Relaxed structures from a DFT study of adsorbed atomic F on the (111) surface of Co (Fm-3m); unreconstructed, with the B step (close-packed, with a triangular microfacet), on the vicinal (332) surface with terraces 11.3 Å wide, one F per 7.3 Å of step

They can include metastable forms, forms that only their symmetry keeps from distorting, and reference structures, such as a clean host or a free molecule. Many lattices were held, and may come from another functional.

A slab (81 Co and 1 F atoms, net moment 135.1 μB), relaxed in PBEsol with the first 39 atoms held:
82
Lattice="7.3446 0 0 0 11.4832 0 0 0 23.6" pbc="T T F"
Co 1.224 7.307 5.502
Co 3.672 7.307 5.502
Co 6.121 7.307 5.502
Co 0 9.395 5.871
Co 2.448 9.395 5.871
Co 4.896 9.395 5.871
Co 1.224 0 6.24
Co 3.672 0 6.24
Co 6.121 0 6.24
Co 0 2.088 6.609
Co 2.448 2.088 6.609
Co 4.896 2.088 6.609
Co 1.224 4.176 6.978
Co 3.672 4.176 6.978
Co 6.121 4.176 6.978
Co 0 6.264 7.347
Co 2.448 6.264 7.347
Co 4.896 6.264 7.347
Co 1.224 8.351 7.716
Co 3.672 8.351 7.716
Co 6.121 8.351 7.716
Co 0 10.439 8.086
Co 2.448 10.439 8.086
Co 4.896 10.439 8.086
Co 1.224 1.044 8.455
Co 3.672 1.044 8.455
Co 6.121 1.044 8.455
Co 0 3.132 8.824
Co 2.448 3.132 8.824
Co 4.896 3.132 8.824
Co 1.224 5.22 9.193
Co 3.672 5.22 9.193
Co 6.121 5.22 9.193
Co 0 7.307 9.562
Co 2.448 7.307 9.562
Co 4.896 7.307 9.562
Co 1.224 9.395 9.931
Co 3.672 9.395 9.931
Co 6.121 9.395 9.931
Co 2.443 0 10.3
Co 4.902 0 10.3
Co 0 11.481 10.309
Co 1.222 2.09 10.672
Co 3.672 2.086 10.672
Co 6.122 2.09 10.672
Co 0 4.199 11.049
Co 2.448 4.198 11.046
Co 4.897 4.198 11.046
Co 1.224 6.279 11.422
Co 3.672 6.281 11.421
Co 6.121 6.279 11.422
Co 0 8.363 11.805
Co 2.447 8.36 11.8
Co 4.898 8.36 11.8
Co 3.672 10.449 12.149
Co 1.217 10.437 12.195
Co 6.127 10.437 12.195
Co 2.442 1.039 12.525
Co 4.902 1.039 12.525
Co 0 1.035 12.56
Co 1.225 3.142 12.884
Co 3.672 3.14 12.879
Co 6.12 3.142 12.884
Co 2.449 5.246 13.29
Co 4.896 5.246 13.29
Co 0 5.251 13.298
Co 1.229 7.32 13.596
Co 3.672 7.308 13.601
Co 6.115 7.32 13.596
Co 2.476 9.39 13.935
Co 4.869 9.39 13.935
Co 0 9.356 14.015
Co 3.672 0.001 14.299
Co 1.25 0.011 14.387
Co 6.095 0.011 14.387
Co 0 2.137 14.671
Co 2.451 2.086 14.663
Co 4.893 2.086 14.663
Co 1.232 4.136 14.995
Co 3.672 4.125 14.988
Co 6.113 4.136 14.995
F 0 10.534 15.678

A slab (81 Co and 1 F atoms, net moment 134.9 μB), relaxed in PBEsol with the first 39 atoms held:
82
Lattice="7.3446 0 0 0 11.4832 0 0 0 23.6" pbc="T T F"
Co 1.224 7.307 5.502
Co 3.672 7.307 5.502
Co 6.121 7.307 5.502
Co 0 9.395 5.871
Co 2.448 9.395 5.871
Co 4.896 9.395 5.871
Co 1.224 0 6.24
Co 3.672 0 6.24
Co 6.121 0 6.24
Co 0 2.088 6.609
Co 2.448 2.088 6.609
Co 4.896 2.088 6.609
Co 1.224 4.176 6.978
Co 3.672 4.176 6.978
Co 6.121 4.176 6.978
Co 0 6.264 7.347
Co 2.448 6.264 7.347
Co 4.896 6.264 7.347
Co 1.224 8.351 7.716
Co 3.672 8.351 7.716
Co 6.121 8.351 7.716
Co 0 10.439 8.086
Co 2.448 10.439 8.086
Co 4.896 10.439 8.086
Co 1.224 1.044 8.455
Co 3.672 1.044 8.455
Co 6.121 1.044 8.455
Co 0 3.132 8.824
Co 2.448 3.132 8.824
Co 4.896 3.132 8.824
Co 1.224 5.22 9.193
Co 3.672 5.22 9.193
Co 6.121 5.22 9.193
Co 0 7.307 9.562
Co 2.448 7.307 9.562
Co 4.896 7.307 9.562
Co 1.224 9.395 9.931
Co 3.672 9.395 9.931
Co 6.121 9.395 9.931
Co 0 0.007 10.295
Co 2.447 0.004 10.296
Co 4.898 0.004 10.296
Co 1.225 2.104 10.676
Co 3.672 2.093 10.663
Co 6.12 2.104 10.676
Co 0 4.201 11.061
Co 2.448 4.2 11.058
Co 4.897 4.2 11.058
Co 1.225 6.281 11.431
Co 3.672 6.283 11.427
Co 6.12 6.281 11.431
Co 0 8.358 11.806
Co 2.449 8.357 11.805
Co 4.895 8.357 11.805
Co 1.222 10.441 12.162
Co 3.672 10.443 12.163
Co 6.122 10.441 12.162
Co 0 1.044 12.533
Co 2.447 1.041 12.527
Co 4.898 1.041 12.527
Co 1.222 3.15 12.913
Co 3.672 3.133 12.879
Co 6.122 3.15 12.913
Co 0 5.24 13.274
Co 2.441 5.241 13.308
Co 4.903 5.241 13.308
Co 1.223 7.323 13.601
Co 3.672 7.319 13.606
Co 6.121 7.323 13.601
Co 0 9.405 13.953
Co 2.449 9.405 13.951
Co 4.896 9.405 13.951
Co 1.229 11.478 14.317
Co 3.672 11.477 14.318
Co 6.116 11.478 14.317
Co 0 2.051 14.665
Co 2.449 2.077 14.67
Co 4.896 2.077 14.67
Co 3.672 4.105 14.973
Co 1.269 4.141 15.079
Co 6.076 4.141 15.079
F 0 4.557 16.446

A slab (81 Co and 1 F atoms, net moment 135.1 μB), relaxed in PBEsol with the first 39 atoms held:
82
Lattice="7.3446 0 0 0 11.4832 0 0 0 23.6" pbc="T T F"
Co 1.224 7.307 5.502
Co 3.672 7.307 5.502
Co 6.121 7.307 5.502
Co 0 9.395 5.871
Co 2.448 9.395 5.871
Co 4.896 9.395 5.871
Co 1.224 0 6.24
Co 3.672 0 6.24
Co 6.121 0 6.24
Co 0 2.088 6.609
Co 2.448 2.088 6.609
Co 4.896 2.088 6.609
Co 1.224 4.176 6.978
Co 3.672 4.176 6.978
Co 6.121 4.176 6.978
Co 0 6.264 7.347
Co 2.448 6.264 7.347
Co 4.896 6.264 7.347
Co 1.224 8.351 7.716
Co 3.672 8.351 7.716
Co 6.121 8.351 7.716
Co 0 10.439 8.086
Co 2.448 10.439 8.086
Co 4.896 10.439 8.086
Co 1.224 1.044 8.455
Co 3.672 1.044 8.455
Co 6.121 1.044 8.455
Co 0 3.132 8.824
Co 2.448 3.132 8.824
Co 4.896 3.132 8.824
Co 1.224 5.22 9.193
Co 3.672 5.22 9.193
Co 6.121 5.22 9.193
Co 0 7.307 9.562
Co 2.448 7.307 9.562
Co 4.896 7.307 9.562
Co 1.224 9.395 9.931
Co 3.672 9.395 9.931
Co 6.121 9.395 9.931
Co 0.002 11.479 10.305
Co 2.446 11.479 10.305
Co 4.896 11.479 10.301
Co 1.224 2.088 10.668
Co 3.67 2.088 10.665
Co 6.123 2.088 10.665
Co 0 4.193 11.051
Co 2.448 4.193 11.051
Co 4.896 4.19 11.051
Co 1.224 6.277 11.42
Co 3.672 6.277 11.421
Co 6.121 6.277 11.421
Co 0.002 8.358 11.817
Co 2.446 8.358 11.817
Co 4.896 8.353 11.799
Co 1.224 10.428 12.197
Co 3.663 10.431 12.17
Co 6.13 10.431 12.17
Co 0.008 1.027 12.536
Co 2.44 1.027 12.536
Co 4.896 1.037 12.519
Co 1.224 3.133 12.886
Co 3.673 3.128 12.886
Co 6.12 3.128 12.886
Co 2.453 5.235 13.292
Co 4.896 5.235 13.29
Co 7.34 5.235 13.292
Co 1.224 7.27 13.583
Co 3.678 7.31 13.598
Co 6.114 7.31 13.598
Co 4.896 9.402 13.938
Co 2.492 9.361 14.008
Co 7.301 9.361 14.008
Co 3.699 0.018 14.307
Co 6.094 0.018 14.307
Co 1.224 0.032 14.384
Co 2.45 2.08 14.673
Co 4.896 2.087 14.676
Co 7.343 2.08 14.673
Co 1.224 4.116 14.991
Co 3.672 4.12 14.993
Co 6.12 4.12 14.993
F 1.224 9.833 15.524

A slab (81 Co and 1 F atoms, net moment 134.9 μB), relaxed in PBEsol with the first 39 atoms held:
82
Lattice="7.3446 0 0 0 11.4832 0 0 0 23.6" pbc="T T F"
Co 1.224 7.307 5.502
Co 3.672 7.307 5.502
Co 6.121 7.307 5.502
Co 0 9.395 5.871
Co 2.448 9.395 5.871
Co 4.896 9.395 5.871
Co 1.224 0 6.24
Co 3.672 0 6.24
Co 6.121 0 6.24
Co 0 2.088 6.609
Co 2.448 2.088 6.609
Co 4.896 2.088 6.609
Co 1.224 4.176 6.978
Co 3.672 4.176 6.978
Co 6.121 4.176 6.978
Co 0 6.264 7.347
Co 2.448 6.264 7.347
Co 4.896 6.264 7.347
Co 1.224 8.351 7.716
Co 3.672 8.351 7.716
Co 6.121 8.351 7.716
Co 0 10.439 8.086
Co 2.448 10.439 8.086
Co 4.896 10.439 8.086
Co 1.224 1.044 8.455
Co 3.672 1.044 8.455
Co 6.121 1.044 8.455
Co 0 3.132 8.824
Co 2.448 3.132 8.824
Co 4.896 3.132 8.824
Co 1.224 5.22 9.193
Co 3.672 5.22 9.193
Co 6.121 5.22 9.193
Co 0 7.307 9.562
Co 2.448 7.307 9.562
Co 4.896 7.307 9.562
Co 1.224 9.395 9.931
Co 3.672 9.395 9.931
Co 6.121 9.395 9.931
Co 0.002 0.006 10.297
Co 2.448 0.008 10.299
Co 4.895 0.006 10.297
Co 1.224 2.104 10.678
Co 3.672 2.104 10.678
Co 6.121 2.096 10.665
Co 0.001 4.201 11.058
Co 2.448 4.201 11.061
Co 4.896 4.201 11.058
Co 1.223 6.283 11.43
Co 3.673 6.283 11.43
Co 6.121 6.286 11.427
Co 2.448 8.362 11.806
Co 4.898 8.362 11.805
Co 7.343 8.362 11.805
Co 1.226 10.446 12.165
Co 3.671 10.446 12.165
Co 6.121 10.446 12.164
Co 0.001 1.046 12.531
Co 2.448 1.047 12.537
Co 4.895 1.046 12.531
Co 6.121 3.135 12.881
Co 1.225 3.151 12.918
Co 3.671 3.151 12.918
Co 0.006 5.244 13.307
Co 2.448 5.241 13.275
Co 4.89 5.244 13.307
Co 1.224 7.326 13.601
Co 3.672 7.326 13.601
Co 6.121 7.324 13.605
Co 2.448 9.408 13.954
Co 4.897 9.408 13.951
Co 7.344 9.408 13.951
Co 1.219 0 14.32
Co 3.677 0 14.32
Co 6.121 -0.001 14.321
Co 2.448 2.057 14.67
Co 4.898 2.082 14.676
Co 7.343 2.082 14.676
Co 6.121 4.112 14.975
Co 1.178 4.149 15.083
Co 3.719 4.149 15.083
F 2.448 4.568 16.448
